## bare TiN(100) versus amorphous SiO2 with 4.1 OH per nm², initial uptake of hydridodimethylaluminium with no inhibitor, precursor at 10 Pa
transition-state theory on rev-vdW-DF2//r2SCAN+rVV10 (no better than guessing on published processes) results
remark: this method missed its lab check on sticking probabilities; first steps on ideal surfaces, not a film's selectivity; one patch of a glass that a learned potential made; the limits are for a further step that takes 1 s or no time; the slab has a lower form; this approach missed its lab check on selectivity; uptake on TiN(100) may be too high
lower bound of log10 of the TiN(100)-to-SiO$_{2}$ uptake-rate ratio at 350 °C: -3.3
upper limit of the base-10 logarithm of the uptake rate on TiN(100) relative to SiO$_{2}$ at 350 °C: 0.0